Task: estimate the r2SCAN+rVV10 result for a (0001) slab of WMoS$_{4}$ [P$\bar{3}$m1, trigonal] (S-terminated, with W, S, S and Mo beneath).
Answer: Δz of surface S (positive away from the slab center) 0.00 Å

Task: estimate the r²SCAN result for diffusion of the $\mathrm{Zn_{Ta}}$-$\mathrm{v_{Ta}}$ complex in bcc Ta [Im$\bar{3}$m, cubic].
Answer: E$_{m}$ (3D) 0.95 eV, maximum saddle-point energy of jumps in which the solute moves 0.87 eV, activation energy for diffusion 3.64 eV, energy required to form a vacancy 3.05 eV and impurity-vacancy binding energy (positive for attraction) 0.35 eV

Task: estimate the r2SCAN+rVV10 result for a neutral In vacancy in InGaAs2 [I-42d] (In-rich).
Answer: energy of formation 3.64 eV

Task: estimate the HSE result for the $\mathrm{S_{N}}$-$\mathrm{Zn_{Al}}$ associate in wurtzite AlN.
Answer: (+/0) CTL above the VBM 0.33 eV and (+/0) CTL below the CBM 5.26 eV

Q: What does r²SCAN give for a chemically disordered alloy of ScPt$_{0.238}$Ni$_{0.762}$Sn [P$\bar{6}$2m, hexagonal]?
A: The cell volume per atom is 18.1 Å3/atom.

Task: estimate the HSE result for the point defect $\mathrm{v_{Bi}}$ in kyawthuite (BiSbO$_{4}$).
Answer: (3+/2+) CTL above the VBM 0.66 eV, (3+/2+) CTL below the CBM 3.64 eV, (2+/+) CTL above the VBM 0.68 eV, (2+/+) CTL below the CBM 3.61 eV, (+/0) CTL above the VBM 1.45 eV and (+/0) CTL below the CBM 2.85 eV

Q: What does HSE give for the point defect $\mathrm{Li_{Zn}}$ in BaLa$_{2}$ZnS$_{5}$ [I4/mcm, tetragonal]?
A: The (+/-) CTL above the VBM is 0.28 eV and the (+/-) CTL below the CBM is 2.05 eV.

Q: What does r2SCAN+rVV10 with HSE06 band edges give for the point defect $\mathrm{v_{Y}}$ in Y$_{4}$GeTe$_{4}$ [C2/m, monoclinic] (most favourable growth environment for this defect, position 4i, (x, y, z) = (0.41, 0, 0.09)) (remark: further charges may be stable)?
A: The E$_{f}$(q = +1, E$_{F}$ = E$_{VBM}$) is 2.98 eV, the E$_{f}$(q = -1, E$_{F}$ = E$_{VBM}$) is 3.27 eV, the E$_{f}$(q = -2, E$_{F}$ = E$_{VBM}$) is 3.38 eV and the E$_{f}$(q = -3, E$_{F}$ = E$_{VBM}$) is 3.86 eV.

Task: estimate the r2SCAN on a learned potential's paths result for Cu migration by the interstitial mechanism in delafossite CuInO2 [R-3m] (charge: 1, path: the easiest).
Answer: migration barrier E$_{m}$ 0.13 eV

Q: What does r²SCAN give for a (1$\bar{1}$1) slab of Cs$_{2}$Al$_{2}$O(PO$_{4}$)$_{2}$ [P$\bar{1}$, triclinic] (O-terminated, with O and AlO beneath, from the bulk band edges)?
A: The EA is 1.82 eV.

Task: estimate the r2SCAN with HSE06 band edges result for the point defect $\mathrm{v_{Se}}$ in Be$_{2}$TeSe [I$\bar{4}$2d, tetragonal] (in the growth environment that most promotes this defect).
Answer: energy of defect formation with the Fermi level at the gap centre 3.33 eV

Q: What does r2SCAN with HSE06 band edges give for the point defect $\mathrm{C_{N}}$ in InAl$_{7}$N$_{8}$ [Cm, monoclinic] (on the 2a site, fractional coordinates 0.28, 0, 0.67)?
A: The number of unpaired spins in charge state +3 is 0.00, the number of unpaired spins in charge state +1 is 2, the number of unpaired spins in charge state 0 is 1 and the number of unpaired spins in charge state -1 is 0.00.